Calculations on AgScO2 [P63/mmc] with r²SCAN yield a κL along the highest-κ direction at 300 K (r2SCAN, BTE) of 33.60 W/(m K) and a r2SCAN gain in phonon thermal conductivity at 300 K with all elements monoisotopic of 0.53 %.
With r2SCAN+rVV10, we obtain for CdGaSbTe [R3m] (temperature: 300) a κL along the highest-κ direction at 300 K (r2SCAN, BTE) of 7.44 W/(m K), a κL (avg., isotopically pure, 300 K, r2SCAN-BTE) of 7.12 W/(m K), a four-phonon scattering rate of heat-carrying phonons normalized to their total rate at 300 K (Boltzmann equation, r2SCAN functional) of 21.9 %, a Λ50 at 300 K (phonon BTE, r2SCAN) of 53.1 nm, a lattice contribution to the thermal conductivity along a at 300 K (Boltzmann transport, r2SCAN functional) of 7.44 W/(m K) and a κph(300 K) parallel to b from the Peierls–Boltzmann equation at the r²SCAN level of 7.44 W/(m K).
With r²SCAN, we obtain for GaAl2P3 [Cc] a κL along the highest-κ direction at 300 K (r2SCAN, BTE) of 40.10 W/(m K) and a r2SCAN gain in phonon thermal conductivity at 300 K with all elements monoisotopic of 2.2 %.
With r²SCAN, we obtain for Li4Ti3Sn2O12 [C2/c] (temperature: 300) a κL along the highest-κ direction at 300 K (r2SCAN, BTE) of 2.99 W/(m K), a κL (avg., isotopically pure, 300 K, r2SCAN-BTE) of 2.58 W/(m K), a four-phonon scattering rate of heat-carrying phonons normalized to their total rate at 300 K (Boltzmann equation, r2SCAN functional) of 18.5 %, a Λ50 at 300 K (phonon BTE, r2SCAN) of 11.7 nm, a lattice contribution to the thermal conductivity along a at 300 K (Boltzmann transport, r2SCAN functional) of 2.73 W/(m K) and a κph(300 K) parallel to b from the Peierls–Boltzmann equation at the r²SCAN level of 2.57 W/(m K).
With r²SCAN, we obtain for CdZn4Te5 [I-4] (temperature: 300) a κL along the highest-κ direction at 300 K (r2SCAN, BTE) of 8.32 W/(m K), a κL (avg., isotopically pure, 300 K, r2SCAN-BTE) of 8.38 W/(m K), a four-phonon scattering rate of heat-carrying phonons normalized to their total rate at 300 K (Boltzmann equation, r2SCAN functional) of 15.7 %, a Λ50 at 300 K (phonon BTE, r2SCAN) of 198.5 nm, a lattice contribution to the thermal conductivity along a at 300 K (Boltzmann transport, r2SCAN functional) of 8.32 W/(m K) and a κph(300 K) parallel to b from the Peierls–Boltzmann equation at the r²SCAN level of 8.32 W/(m K).
With r2SCAN+rVV10, we obtain for MgZnS2 [P-4m2] a κL along the highest-κ direction at 300 K (r2SCAN, BTE) of 19.18 W/(m K) and an increase in lattice thermal conductivity on isotopic purification at 300 K (dispersion-corrected r2SCAN) of 5.1 %.
Calculations on InGa2AlO6 [C2/c] with r²SCAN yield a κL along the highest-κ direction at 300 K (r2SCAN, BTE) of 16.77 W/(m K) and a r2SCAN gain in phonon thermal conductivity at 300 K with all elements monoisotopic of 0.54 %.
Calculations on zircon-type LuVO4 [I41/amd] with r²SCAN yield a κL along the highest-κ direction at 300 K (r2SCAN, BTE) of 7.77 W/(m K).
Calculations on Hg2SnS4 [I-42m] with r2SCAN+rVV10 yield a κL along the highest-κ direction at 300 K (r2SCAN, BTE) of 0.92 W/(m K).
With r2SCAN+rVV10, we obtain for chalcopyrite copper gallium telluride [I-42d] a κL along the highest-κ direction at 300 K (r2SCAN, BTE) of 13.16 W/(m K).
Calculations on CaCdSn2As4 [I-4] with r2SCAN+rVV10 yield a κL along the highest-κ direction at 300 K (r2SCAN, BTE) of 1.25 W/(m K).
Calculations on SrZn2O3 [Cmc21] (temperature: 300, grain: 20) with r²SCAN yield a κL along the highest-κ direction at 300 K (r2SCAN, BTE) of 5.32 W/(m K), a κL (avg., isotopically pure, 300 K, r2SCAN-BTE) of 4.47 W/(m K), a four-phonon scattering rate of heat-carrying phonons normalized to their total rate at 300 K (Boltzmann equation, r2SCAN functional) of 9.3 %, a Λ50 at 300 K (phonon BTE, r2SCAN) of 13.8 nm, a lattice contribution to the thermal conductivity along a at 300 K (Boltzmann transport, r2SCAN functional) of 3.40 W/(m K) and a κph(300 K) parallel to b from the Peierls–Boltzmann equation at the r²SCAN level of 4.53 W/(m K).
Calculations on HgAl2Te4 [I-4] with r²SCAN yield a κL along the highest-κ direction at 300 K (r2SCAN, BTE) of 1.88 W/(m K).
With r²SCAN, we obtain for wolframite-type scandium niobate a κL along the highest-κ direction at 300 K (r2SCAN, BTE) of 10.47 W/(m K).
With r²SCAN, we obtain for Mg3ZnTe4 [P-43m] a κL along the highest-κ direction at 300 K (r2SCAN, BTE) of 11.65 W/(m K) and a r2SCAN gain in phonon thermal conductivity at 300 K with all elements monoisotopic of 4.2 %.
Calculations on HfTi3O8 [P-1] with r²SCAN yield a κL along the highest-κ direction at 300 K (r2SCAN, BTE) of 4.11 W/(m K).